iron antimonide (Fe5Sb4) (#44) by r2SCAN meta-GGA => volume magnetization μ_0M 0.89 T, spin polarization at E_F 27 %
Sr8As2P3 (#65) by r2SCAN+rVV10 => volume magnetization μ_0M 0.022 T, spin polarization at E_F 36 %
strontium lutetium chromium oxide (Sr2LuCrO6) (#12) by r2SCAN+U => volume magnetization μ_0M 0.092 T
HgMnTeO6 (#149) by r2SCAN+U => volume magnetization μ_0M 0.31 T
La4ZrSn3 (I4/mcm) by r2SCAN meta-GGA => volume magnetization μ_0M 0.11 T, spin polarization at E_F -2 %
europium nickel titanium oxide (Eu4NiTi3O12) (#2) by r2SCAN+U => volume magnetization μ_0M 1.19 T, spin polarization at E_F 100 %
potassium neptunium selenide (KNp2Se6) (#71) by r2SCAN+rVV10 => volume magnetization μ_0M 0.33 T, spin polarization at E_F 100 %
KCeCdCl6 (P-31c) by r2SCAN+U => volume magnetization μ_0M 0.040 T